At the DFT-PBEsol level, Zr3Sc3Ru2Pd4 (I4/mmm) (+1.6% biaxial strain in the (110) plane) (remark: without LO-TO splitting) shows a highest zone-center phonon frequency of 254 cm⁻¹.